r²SCAN predicts that Sc3GaO (C2/c) has a volume of 17.8 Å³ per atom.

r²SCAN+rVV10 gives hydrazine borane (BN2H7) an electrons per atom (filled shells, B 2p) of 2.5, a band centre from the valence band top (filled shells, B 2p) of -1.35 eV, an electrons per atom (filled shells, N 2p) of 3.8, a band centre from the valence band top (filled shells, N 2p) of -5.10 eV, an electrons per atom (filled shells, H 1s) of 0.7 and a band centre from the valence band top (filled shells, H 1s) of -3.49 eV.

HSE06 predicts that Tl2SrMgF6 (C2/m) has a theoretical band gap of 5.44 eV.

r²SCAN predicts that Ca4Pt (Pm-3m) has a colour CIELAB (L*) of 84, a colour CIELAB (a*) of 0.00, a colour CIELAB (b*) of 16 and a colour CIELAB (C*) of 16.

r²SCAN gives LaPdAg2 (Cmcm) a unscreened plasma energy of free electrons of 3.66 eV, a least unscreened plasma energy over polarisations of 2.38 eV, a plasmonic quality −ε1/ε2 at 633 nm of 0.29, a sunlight absorbed by an opaque piece of 43 %, a daylight through a 10 nm film of 35 % and a mean interband ε2 from 800 to 2500 nm of 32.

r²SCAN gives Sc3ZrPt4 (I4/mmm) a permittivity at 633 nm (ε1) of -6.3 and a permittivity at 633 nm (ε2) of 8.1.

r²SCAN predicts that Tm4Os7Ge6 (Im-3m) has a colour CIELAB (L*) of 73, a colour CIELAB (a*) of -1, a colour CIELAB (b*) of 3 and a colour CIELAB (C*) of 3.

r²SCAN predicts that W2Ir2PtB5 (Imm2) has a mean Bader basin volume (W) of 12.1 Å³, a mean Bader basin volume (Ir) of 16.2 Å³, a mean Bader basin volume (Pt) of 17.0 Å³ and a mean Bader basin volume (B) of 6.8 Å³.